Computed values

With ωB97M-V//PBE0-D3(BJ), we obtain for the gas-phase reaction SnH3Ph → SnH2 + C6H6 (remark: not checked against measurements) a G(products) − G(reactants) at 298 K and 1 bar of 16 kJ/mol, a G(products) − G(reactants) at 500 K and 1 bar of -11 kJ/mol and a G(products) − G(reactants) at 700 K and 1 bar of -37 kJ/mol.